First-principles data

the study of adsorption in HSE06 (starting from r2SCAN's structures) gives the (103̄) face of triclinic Ni₅OF₈ (P1̄) (slab: large) a CO adsorption energy (HSE06) of -0.77 eV.
the study of adsorption in HSE06 (starting from r2SCAN+rVV10's structures) gives the (101̄0) face of rhombohedral Ga₇Se₁₀ (R32) (slab: large) a CO adsorption energy (HSE06) of -0.47 eV.
the study of adsorption in HSE06 (starting from r2SCAN's structures) gives the (0001) face of hexagonal Nb₆In₃C₄ (P6̄m2) a CO adsorption energy (HSE06) of 0.00 eV.
the study of adsorption in HSE06 (starting from r2SCAN's structures) predicts that the (001) face of tetragonal YBi₂CuO₄Cl₂ (I4̄m2) (slab: large) has a CO adsorption energy (HSE06) of -0.82 eV.
the study of adsorption in HSE06 (starting from r2SCAN's structures) gives the (100) face of monoclinic AgTiTaO₅ (C2/m) (slab: large) a CO adsorption energy (HSE06) of -0.65 eV.
the study of adsorption in HSE06 (starting from r2SCAN's structures) gives the (100) face of tetragonal ZnAl₂SiAs₄ (I4̄) (slab: large) a CO adsorption energy (HSE06) of -0.53 eV.
the study of adsorption in HSE06 (starting from r2SCAN's structures) predicts that the (0001) face of hexagonal V₁₀Ge₅C₆ (P6̄m2) has a CO adsorption energy (HSE06) of -0.18 eV.
the study of adsorption in HSE06 (starting from r2SCAN+rVV10's structures) gives the (100) face of tetragonal BeGa₂Se₄ (I4̄) (slab: large) a CO adsorption energy (HSE06) of -0.59 eV.
the study of adsorption in HSE06 (starting from r2SCAN+rVV10's structures) predicts that the (101) face of monoclinic La₄Pd₂ThTe₈ (P2₁) (slab: large) has a CO adsorption energy (HSE06) of -0.80 eV.
the study of adsorption in HSE06 (starting from r2SCAN+rVV10's structures) gives the (001) face of monoclinic SrCa₂GeI₂ (C2/m) (slab: large) a CO adsorption energy (HSE06) of -0.53 eV.
the study of adsorption in HSE06 (starting from r2SCAN's structures) gives the (110) face of tetragonal AgCuZnSiS₄ (I4̄) (slab: large) a CO adsorption energy (HSE06) of -0.37 eV.
the study of adsorption in HSE06 (starting from r2SCAN+rVV10's structures) gives the (001) face of monoclinic Sr₂CaGeI₂ (C2/m) (slab: large) a CO adsorption energy (HSE06) of -0.51 eV.
the study of adsorption in HSE06 (starting from r2SCAN+rVV10's structures) gives the (010) surface of BeSnP2 (Pna21) (slab: large) a CO adsorption energy (HSE06) of -0.49 eV.
the study of adsorption in HSE06 (starting from r2SCAN+U's structures) gives the (011) face of monoclinic Ba₂Pt₂O₅ (P2₁/m) a CO adsorption energy (HSE06) of -1.76 eV, a H₂O adsorption energy (HSE06) of -0.87 eV and a CO adsorption energy minus H₂O adsorption energy with the HSE06 hybrid functional of -0.89 eV.
the study of adsorption in HSE06 (starting from r2SCAN's structures) predicts that the (112̄0) face of trigonal ZnAlCrS₄ (P3m1) has a CO adsorption energy (HSE06) of -0.93 eV.
the study of adsorption in HSE06 (starting from r2SCAN's structures) predicts that the (100) face of tetragonal CuGaSiTe₄ (I4̄) has a CO adsorption energy (HSE06) of -0.56 eV.
the study of adsorption in HSE06 (starting from r2SCAN's structures) gives the (100) face of tetragonal LiCuZnSiS₄ (I4̄) (slab: large) a CO adsorption energy (HSE06) of -0.68 eV.
the study of adsorption in HSE06 (starting from r2SCAN's structures) predicts that the (11-20) surface of ZnBeTeSe (R3m) (slab: large) has a CO adsorption energy (HSE06) of -0.62 eV.
the study of adsorption in HSE06 (starting from r2SCAN's structures) predicts that the (010) surface of Li5CuCo3Si3O12 (Pc) has a CO adsorption energy (HSE06) of -1.11 eV, a H₂O adsorption energy (HSE06) of -0.67 eV and a CO adsorption energy minus H₂O adsorption energy with the HSE06 hybrid functional of -0.44 eV.
the study of adsorption in HSE06 (starting from r2SCAN's structures) predicts that the (110) face of chalcopyrite BeSiAs₂ (I4̄2d) (slab: large) has a CO adsorption energy (HSE06) of -0.71 eV.
the study of adsorption in HSE06 (starting from r2SCAN's structures) gives the (101) surface of CuZn2AlSe4 (I-42m) (slab: large) a CO adsorption energy (HSE06) of -0.61 eV.
the study of adsorption in HSE06 (starting from r2SCAN+rVV10's structures) gives the (100) face of orthorhombic Sr₃Pu₂O₇ (Cmc2₁) (slab: large) a CO adsorption energy (HSE06) of -0.98 eV.
the study of adsorption in HSE06 (starting from r2SCAN's structures) predicts that the (001) face of monoclinic Y₄Pt₉Al₂₄ (C2/m) has a CO adsorption energy (HSE06) of -0.63 eV.
the study of adsorption in HSE06 (starting from r2SCAN's structures) predicts that the (0001) face of hexagonal Y₃Pt₈Al₁₉ (P6₃/mmc) has a CO adsorption energy (HSE06) of -0.84 eV.